First-principles data

Formula & Symmetry & System & Theory & Remark & Result \\
\hline
Zr2Ti3RuN6 (zirconium titanium ruthenium nitride) & C2/m, monoclinic & (010) surface, 4.6 Å thick & DFT-r2SCAN & - & mean distance to the nearest neighbour 2.098 Å; distance between the film's outermost nuclei 2.994 Å; shortest distance between two atoms 2.021 Å \\
HfRhCuZn intermetallic & F-43m, cubic & (110) surface, 4.4 Å thick & DFT-r2SCAN & - & mean distance to the nearest neighbour 2.549 Å; distance between the film's outermost nuclei 2.205 Å; shortest distance between two atoms 2.489 Å \\
TiRuFeAl & F-43m & (110) surface, 4.2 Å film & DFT-PBEsol & - & mean distance to the nearest neighbour 2.409 Å; distance between the film's outermost nuclei 2.408 Å; shortest distance between two atoms 2.363 Å \\
CoNiIn12 & I4/mmm & - & DFT-r2SCAN & doubtful: the k-mesh, or the interpolation on it, may be too coarse & mean distance to the nearest neighbour 2.830 Å; lattice constant a 6.341 Å; lattice constant c 16.14 Å \\